Task: estimate the r2SCAN meta-GGA result for MgIr2Ga2 [P4/mbm].
Answer: cell volume per atom 15.1 Å^3/atom

Q: What does MACE-MPA-0+D3(BJ) (machine-learned potential) give for Ga2TeSe [P-6m2]?
A: The cell volume per atom is 26.7 Å^3/atom.